First-principles data

Task: estimate the PBEsol result for LuLaO3 (space group C2/m) (ε = +2% along [100], all other strain components zero).
Answer: me* 1.21 m0

Task: estimate the PBEsol result for a freestanding sheet of ordered VSe1.5Te0.5.
Answer: maximum site-projected spin moment 0.971 μB

Q: What does PBEsol give for BaSrHfSnO6 (space group P42/mmc) (-4.5% biaxial strain in the (001) plane, other dimensions held)?
A: The mean nearest-neighbor separation is 2.140 Å, the shortest Hf–neighbor distance in the first coordination shell is 1.965 Å and the longest Hf bond length in the first coordination shell is 2.064 Å.

Q: What does PBE give for ordered InGa0.5Al0.5O3 (space group P-6m2) (under biaxial strain of -2.25% in the (0001) plane, other dimensions fixed) (remark: doubtful)?
A: The direction-averaged hole mass mh (harmonic mean) is 2.124 m0.

Q: What does LDA give for SnZrSe4 (space group P-3m1) (in the unit cell of ZrSnS4)?
A: The calculated bandgap energy is 0.00 eV.

Q: What does PBE+D3(BJ) give for AgLiF2 (space group Pmn21) (remark: doubtful: it includes the strain energy of another functional's geometry)?
A: The formation enthalpy is -1.93 eV per atom.

Q: What does SevenNet-0 (machine-learned potential) give for TiPbO2Te (space group P4/mmm)?
A: The softest optical mode frequency at q = 0 (negative if unstable) is -498.9 cm^-1.

Task: estimate the PBE result for SnZnCl6 (space group R-3).
Answer: bulk modulus B 24 GPa